Calculated properties

hydroxylated (101) face of α-cristobalite SiO2 with 4.9 OH nm⁻² present as single silanols, band of the O-H stretch of weakly hydrogen-bonded OH bonded to Si (the higher in wavenumber of 2 such; 3 modes per cell) at the reacting site before the step O-H* + Hf(OiPr)4 → O-Hf(OiPr)3* + iPrOH, cell covering 1.6 square nanometres / rev-vdW-DF2 / bond length averaged over the stretching bonds: 0.976 angstrom
RuSi (ruthenium monosilicide) [Pm-3m], point defect Sn_Si, chemical potentials bounded by the elemental phases or spontaneous vacancy formation, competing compounds not considered / RPBE on r2SCAN geometries (remark: not checked against measurements) / Sn impurity formation energy in the Ru-rich limit, referenced to bulk Sn: 1.77 eV / Sn impurity formation energy in the Si-rich limit, referenced to bulk Sn: 2.24 eV
Ca-doped antipolar orthorhombic Pbca ZrO2 with 6.25% Ca on the cation sites and 3.12% charge-compensating O vacancies on the O sites, +2% biaxial strain relative to the polar phase's (001) plane, lowest-energy orientation for this phase, one Zr30Ca2O62 SQS cell / HSE06 on r2SCAN+rVV10 geometries (remark: not checked against measurements) / calculated band gap (counting any defect levels): 5.13 eV
reaction Rh(CH2CHCHCH2)(Cp)* → Rh(CH2CHCHCH2)* + (Cp)* on Rh(100) / rev-vdW-DF2 (remark: it probably has a faster way to split) / r(Rh···C) of the scissile bond in the transition structure: 3.06 angstrom / magnitude of the imaginary frequency at the transition state in the rigid-slab approximation: 73 cm^-1 / net QTAIM charge on the adsorbate in the transition state: -0.24 e / zero-point vibrational energy correction to the forward reaction barrier: 0.05 eV
a-GaZnO (Ga:Zn = 5:1), Ga atom (neighbours O at 1.82, 1.87, 1.94, 1.95 and 2.05 Å; nearest metal Ga at 2.85 Å; 3.02 Å from the defect) at an O vacancy (charge +2; the missing O was bonded to 3 Ga; nearest metals Ga at 2.6 Å, Ga at 2.7 Å, Ga at 2.8 Å, Ga at 3.0 Å and Ga at 3.4 Å) / r2SCAN meta-GGA (remark: such values missed their lab check; a learned potential made the glass; the sign means little, as η is near 1) / ⁷¹Ga quadrupolar coupling constant C_Q: -14.1 MHz / quadrupole asymmetry parameter η: 0.91
ordered Hf0.5Zr0.5O2 [Pc], H_i–Al_Zr, polar orthorhombic phase, Hf and Zr in alternate (001) planes, charge -1, spin 1/2, about C1 symmetry, nucleus: Zr with 7 O at 2.09 to 2.48 Å, with the most spin / PBEsol on HSE06 geometries (remark: not checked against measurements; this charge is never the stable one) / ⁹¹Zr quadrupole coupling constant CQ: 19.3 MHz
(001) SnF4, reaction Sn* + 4 F* + 2 CH3OH(g) → Sn vacancy + SnF2(OCH3)2(g) + 2 HF(g) at a top Sn atom (originally bonded to 6 F), simulation cell with a 1.65 nm² cross-section parallel to the surface / rev-vdW-DF2//r2SCAN+rVV10 (remark: r2SCAN+rVV10 missed its lab check on which materials etch) / ΔE_rxn per atom removed (overall reaction): 3.69 eV
single S atom inserted into amorphous MoN, in one cell, at the most stable site, with nearby atoms Mo 2.32, Mo 2.41, Mo 2.53, Mo 2.58, N 2.63, N 2.64 Å away, without zero-point energy / PBEsol on rescaled r2SCAN geometries (remark: not checked against measurements; a cell of the glass isn't fully settled; a most stable site has a host atom moved to another place, and a lower one may have been missed; a learned potential made the glass) / ΔE_sol per atom from triplet S2(g) at the lowest-energy site: -2.17 eV
an O vacancy with added H near the interface of Al2O3 on GaN(0001), 1.1 Å into the amorphous Al2O3 from interface 2, the N face, (000-1), of GaN against Al2O3 / r2SCAN meta-GGA (remark: one site in one model; the defect moves or rebonds away from this site; a lower structure may be missing; the passivant doesn't stay bonded at the defect; its depth differs with its charge; includes a wider rearrangement of the stack; not checked against measurements) / EB for H relative to H_i 5.1 Å into a-Al2O3 (EF at GaN VBM, EB > 0 bound): -1.76 eV / Eb (>0 bound) vs. interstitial H at 5.1 Å in a-Al2O3, EF at mid-gap of GaN: -1.76 eV
H–Si(100)(2×1) with one Si–H bond per dimer atom, band of the antisymmetric deformation of CH3 bonded to C (mixed with the antisymmetric deformation of CH3 bonded to O; 4 modes per cell) at the reacting site after the step Si-H* + Hf(MeCp)2Me(OMe) → Si-Hf(MeCp)2(OMe)* + CH4, cell covering 1.2 square nanometres / DFT (PBEsol) (remark: the product may have lower forms) / harmonic band position averaged over modes with intensities as weights: 1425 cm^-1
amorphous mixed oxide of indium, gallium and zinc in the atomic proportions 2:1:3, Zn atom (bonded to 4 O; to 5 O without the defect; 2.45 Å from the defect) at an O vacancy holding one H (charge +1; as H on metal; the missing O was bonded to 3 In and 1 Zn; nearest metals In at 2.0 Å, In at 2.1 Å, Zn at 2.5 Å, In at 2.6 Å and Zn at 3.2 Å) / r2SCAN meta-GGA (remark: not checked against measurements; a learned potential made the glass; without the cell's charged background, about 0.2 eV higher per unit of positive charge; with the core hole its sign may differ) / initial-state Zn 1s binding energy relative to the average for zinc in the defect-free film: 0.19 eV / initial-state Zn 1s core-level shift (CLS) from the same atom's binding energy in the pristine structure: 0.27 eV
amorphous InGaZnO4 cooled from the melt at 3 K/ps, O atom (bonded to 3 In and 1 Ga; 3.73 Å from the defect) at interstitial H (charge -1; as a hydroxyl; nearest metals Ga at 2.4 Å, Zn at 2.4 Å, In at 2.5 Å, In at 2.8 Å and Ga at 3.3 Å) / LAK on r2SCAN geometries (remark: such values missed their lab check; a learned potential made the glass; it may ionize in a larger cell; metals trap two of the electrons, and in HSE06 such forms are almost never as stable as charge +1; includes a lasting rearrangement of the glass) / ¹⁷O QCC (C_Q): -1.86 MHz
NbN (niobium mononitride) [P-6m2], vacancy-assisted Hf migration, Nb sublattice, paired with V_Nb, rich limits at the elemental references or the onset of spontaneous vacancy formation, other compounds not considered / RPBE on r2SCAN geometries (remark: the same calculation in r2SCAN missed its lab check; diffusion in real samples may be far faster) / Ea for diffusion, equilibrium cv, Nb-rich: 5.69 eV / Ea for diffusion, equilibrium cv, N-rich: 3.78 eV
Si diffusing along the Rh(111)/TiN(111) CSL interface (Ti termination), 16:13 coincidence cell, rotation angle 13.9°, TiN strained by -0.4% and -0.4% / RPBE (remark: the same calculation in r2SCAN missed its lab check; an idealized interface) / Q along [-101] (formation + migration): 2.34 eV / Q along [1-21] (formation + migration): 2.34 eV / change in diffusion activation energy from bulk to boundary (direction of lowest activation energy): -0.28 eV / activation energy in the easiest direction minus the bulk value, plus the segregation energy: -0.27 eV
a-InZnO (In:Zn = 2:1), O atom (bonded to 3 In and 1 Zn at 2.01 to 2.35 Å), undefected host, quenched structure no. 5 / HSE06 on r2SCAN geometries (remark: such values missed their lab check; a learned potential made the glass) / ¹⁷O QCC (C_Q): 2.65 MHz
H-covered AlN(0001) surface, reaction InCH3(g) + H* → InH(CH3)* (insertion in a surface bond) at a surface Al atom, 3/4 ML H, 1.00 nm² supercell / rev-vdW-DF2//r2SCAN+rVV10 (remark: not checked against measurements) / binding energy before reaction (negative if bound): -2.38 eV
clean TiO2 anatase (101), etch step F2(g) → F (on 1 O) + F (on 1 Ti) (F2 breaking its F-F bond), computational cell spanning 1.16 nm² in the surface plane / r2SCAN+rVV10 (remark: not checked against measurements) / binding energy of the reactant to the surface (negative if bound): -0.30 eV / ΔE (separated reactants → product): -2.15 eV
sapphire (aluminium oxide), point defect C_O, 1×10^20 uncharged defects per cm³, each with 2 unpaired electrons / HSE06 (partly with r2SCAN force constants) + T-matrix and Boltzmann transport (remark: the same calculation in r2SCAN missed its lab check; leaves out scattering by the defect's spin or reorientation) / mean defect-induced phonon scattering rate at 2 THz: 0.12 ns⁻¹ / mean defect-induced phonon scattering rate at 3 THz: 0.68 ns⁻¹ / mean defect-induced phonon scattering rate at 4 THz: 2.3 ns⁻¹ / mean defect-induced phonon scattering rate at 6 THz: 18 ns⁻¹ / mean defect-induced phonon scattering rate at 8 THz: 59 ns⁻¹ / mean defect-induced phonon scattering rate at 12 THz: 80 ns⁻¹
rock-salt magnesia, point defect Re_Mg, net charge -1 e / r2SCAN meta-GGA / ⟨q_Bader⟩ over 6 O atoms at 2.3 Å from the defect centre: -1.60 e / ⟨q_Bader⟩ over 9 Mg atoms at 2.9 Å from the defect centre: 1.67 e / ⟨q_Bader⟩ over 6 Mg atoms at 4.2 Å from the defect centre: 1.66 e / ⟨q_Bader⟩ over 2 O atoms at 4.7 Å from the defect centre: -1.67 e
aqueous conversion of [Hf(C4H5NO4)(OH)2(H2O)3] (dodecahedral, singlet, ligand bound by 1 amine N and 2 carboxyl O) to [Hf(C4H5NO4)(OH)2(H2O)2] (pentagonal bipyramidal, singlet, ligand bound by 1 amine N and 2 carboxyl O), balanced by liquid water; ligand, in any protonation state: iminodiacetate / LC-ωPBE-D3(BJ)/SMD//B3LYP-D4 with no outer waters (remark: not checked against measurements) / standard Gibbs free energy change at 25 °C: -27.2 kJ mol⁻¹
dissociation of adsorbed Rh(CH2CHCH2)(CO)2 into adsorbed Rh(CO)2 and CH2CHCH2 on mixed Al/Rh-terminated RhAl(110) precovered with 15.8 aluminum atoms per nm², 1.01 nm² of surface per periodic cell / harmonic transition-state theory on rev-vdW-DF2 (remark: this method missed its lab check on clean surfaces' barriers; the surface itself rearranges; DFT didn't follow the whole path; the saddle is mainly another motion than the bond's breaking; may be too fast, as any rise to the separated fragments isn't counted) / log10(k1/s⁻¹), forward step, T = 200 °C: 11.0 / log10(k1/s⁻¹), forward step, T = 300 °C: 11.5 / log10(k1/s⁻¹), forward step, T = 400 °C: 11.8 / common logarithm of the reaction probability per molecule striking the surface from the gas at 300 °C: 0.0
Al(CH3)3/Al-terminated Al3Ta(110) with an Br precoverage of 7.2 nm⁻², 1.4 nm² of surface per periodic cell / RPBE//rev-vdW-DF2 (remark: the same calculation in rev-vdW-DF2 missed its lab check on clean surfaces; the surface itself rearranges; the layer rearranges into a lower form than its reference; an adsorbed state may be short-lived; the layer has a lower arrangement that the search missed; may include a further rebuilding of the surface; it binds differently on the clean surface) / ΔE_ads relative to the clean surface (positive = weaker adsorption): 0.62 eV
gaseous Zr(OH)4, name: tetrahydroxozirconium / binary-encounter-Bethe (BEB) theory on G0W0 levels//ωB97X-D3(BJ) (remark: not checked against measurements) / electron-impact ionisation rate coefficient for Maxwellian electrons at kT = 2 eV: 2.2e-16 m³/s / electron-impact ionisation rate coefficient for Maxwellian electrons at kT = 3 eV: 2.1e-15 m³/s / electron-impact ionisation rate coefficient for Maxwellian electrons at kT = 5 eV: 1.5e-14 m³/s / electron-impact ionisation rate coefficient for Maxwellian electrons at kT = 10 eV: 8.2e-14 m³/s
gas-phase ligand exchange Ru(Me-amd)2(CO)2 + SiH2I2 → Ru(Me-amd)I(CO)2 + SiH2IN(C(CH3)(NCH3))(CH3), Me-amd: N,N'-dimethylacetamidinate / PW6B95-D3(BJ)//ωB97X-D3(BJ) (remark: not checked against measurements; the saddle lies below the separated products) / activation enthalpy at 298 K relative to the separated reactants on the singlet surface: -18.8 kJ mol⁻¹
a single W adatom on Pt(111) under 1.5% of biaxial tension / transition-state theory on r2SCAN+rVV10 with PBEsol's prefactor (remark: not checked against measurements; the slab's magnetism may be an artefact; the prefactor is assumed, and may be tenfold off) / surface exchange rate per path for the adatom at 25 °C: 3.7 s⁻¹ / surface exchange rate per path for the adatom at 100 °C: 980 s⁻¹ / surface exchange rate per path for the adatom at 250 °C: 560000 s⁻¹ / surface exchange rate per path for the adatom at 400 °C: 1.9e+07 s⁻¹
Ruddlesden-Popper Sr5Ti4O13 with 2 La for Sr and 2 Al for Ti in 2 formula units, lowest arrangement found, stress-free, space group P-1, the ideal Ruddlesden-Popper cell's axes a ≤ b, single domain at 0 K and fixed strain / DFT (PBEsol) (remark: the same calculation in r2SCAN+rVV10 missed its lab check; its symmetry isn't settled) / mean static relative permittivity: 59.1 / static relative permittivity along the a axis: 73.7 / b-axis static dielectric constant: 73.5 / static k value in the c direction: 30.2
the reactant complex of the gas-phase ligand exchange NiCl2 + Zn(C2H5)2 → Ni(C2H5)Cl + Zn(C2H5)Cl, triplet / ωB97X-D3(BJ) / r_Ni–Cl (bond cleaved in the reaction): 2.19 angstrom / bond order (Mayer) of the Ni–Cl bond broken on going from reactants to products: 0.62 / r_Zn–C (bond cleaved in the reaction): 2.38 angstrom / bond order (Mayer) of the Zn–C bond broken on going from reactants to products: 0.33 / r(Ni–C) for the bond made in the reaction: 3.95 angstrom / Mayer bond order of the Ni–C bond formed in the reaction: 0.00
a bilayer of GaSe-type Ga2SSe (Se-Ga-Ga-S from the bottom) on PtSe2 in AbC BccB stacking, sites lettered from the bottom, anions in capitals, strained to a common lattice / optB86b-vdW (remark: not checked against measurements) / Δφ (electrostatic potential in vacuum, above minus below): -134.6 mV / interlayer shear frequency ωS in the rigid-layer model: 13.5 cm^-1 / layer-breathing phonon frequency with the layers treated as rigid: 26.9 cm^-1
surface step Co(CH2CHCH2)(CO)3(ads) → Co(CH2CHCH2)(CO)2(ads) + CO(ads) on Co/Si-terminated CoSi(100) with a preadsorbed I coverage of 5.1 nm⁻², 1.56 nm² of surface per periodic cell / optB88-vdW//rev-vdW-DF2 (remark: the same calculation in rev-vdW-DF2 missed its lab check on clean surfaces' barriers; it binds differently on the clean surface; the clean surface's value is doubtful) / TS energy shift, covered minus clean surface, gas-referenced: 2.86 eV
SiMe3(NHSiMe3) adsorbed on Ge(100)-(2×1), with one OH and one H on each dimer, and every OH on the same side of the row, molecular adsorption, coverage 0.78 nm⁻² / HSE06-D3//r2SCAN+rVV10 (remark: not checked against measurements) / E_ads (negative for stable adsorption): -1.02 eV
HCO on the (110) surface of molybdenum precovered with 6.2 bromine atoms per nm², 1.12 nm² of surface per periodic cell / rev-vdW-DF2 / q_ads (Bader): -1.18 e / adsorbate-induced work function change: 0.00 eV / highest harmonic vibrational frequency of the adsorbate: 2932 cm^-1
Cu replacing Al at the coincidence interface between Al3Sc(111) and Ru(0001), A = 0.87 nm² per solute, coincidence lattice of 3:13 surface meshes, azimuthal rotation 16.1°, Ru strained by 2.7% and 2.7% / RPBE (remark: not checked against measurements; an idealized interface, with no sites tried inside the Ru) / ΔE_seg for the lowest-energy segregation site, bulk Al3Sc substitutional reference (negative = attractive): 0.15 eV